First-principles data

Within r2SCAN, Ta₅VW₂ (I4/mmm) is found to have an elastic constant (C11) of 306 GPa, an elastic constant (C12) of 180 GPa, an elastic constant (C13) of 157 GPa, an elastic constant (C33) of 306 GPa, an elastic constant (C44) of 57.5 GPa and an elastic constant (C66) of 70.0 GPa. Within r2SCAN, Sc6ON5 (C2/m) is found to have an elastic constant (C46) of -5.4 GPa. Ta₂Mn₃Fe (P6₃/mmc) was studied in r2SCAN, where its elastic constant (C11) equals 316 GPa, its elastic constant (C12) equals 96.4 GPa, its elastic constant (C13) equals 89.1 GPa, its elastic constant (C33) equals 318 GPa and its elastic constant (C44) equals 116 GPa. Ca₂Ni₃Ir (R3̄m) was studied in r2SCAN, where its elastic constant (C11) equals 188 GPa, its elastic constant (C12) equals 76.4 GPa, its elastic constant (C13) equals 87.7 GPa, its elastic constant (C33) equals 222 GPa, its elastic constant (C44) equals 56.5 GPa and its elastic constant (C14) equals 11.3 GPa.